r2SCAN+rVV10 run on amorphous SiO2 with 4.1 OH per nm², gain peak (mostly the Si-C stretch of C bonded to two C and Si) in the infrared difference spectrum (after less before, reacting groups only, field normal to the surface, 20 cm-1 line width) of the step O-H* + SiPh(OMe)3 → O-SiPh(OMe)2* + MeOH, 1.5 nm² cell (remark: such values missed their lab check in r2SCAN+rVV10; one small patch, and a learned potential made the glass; the product may have lower forms) finished: harmonic wavenumber = 1149 cm⁻¹